crystal & system & theory & remark & ΔZPVE (solid → vapor) [kJ/mol] \\
\hline
sublimation Cu2(C6H6F9O3P)4(O2CCF3)2(s) → Cu2(C6H6F9O3P)4(O2CCF3)2(g) (C6H6F9O3P has SMILES FC(F)(F)COP(OCC(F)(F)F)OCC(F)(F)F) & molecular crystal, space group P21/c, 2 formula units per primitive cell, an ordered model of a disordered crystal & rev-vdW-DF2 & this method missed its lab check on differences between like compounds & -6.8 \\